- PtSn₂HfSe₈ in Cm, nanosheet, thickness 1 layer: r²SCAN+D3(BJ) formation energy per atom -0.61 eV/atom
- Pd₃NbMg₂ in P4/mmm: DFT-HSE06 (remark: doubtful: it includes the strain energy of another functional's geometry) formation energy per atom -0.67 eV/atom
- InRh₂Nb₂Sb in I-42d: DFT-HSE06 (remark: doubtful: it includes the strain energy of another functional's geometry) formation energy per atom -0.64 eV/atom
- AgZrHf in P4/mmm: DFT-PBEsol formation energy per atom -0.13 eV/atom
- ScSH in P-6m2: PET-OMAD-S (machine-learned potential) formation energy per atom -1.51 eV/atom
- ordered Mg₀.₅Cd₀.₅I₂ in P2/m: PBEsol+D3(BJ) (remark: doubtful: it includes the strain energy of another functional's geometry) formation energy per atom -1.18 eV/atom
- Sn₂NiPd₉ in P4/mmm: PET-OMat-S (machine-learned potential) (remark: not the ground state) formation energy per atom -0.32 eV/atom
- Sr8Ag in I4/mmm: PET-OMat-S (machine-learned potential) formation energy per atom 0.01 eV/atom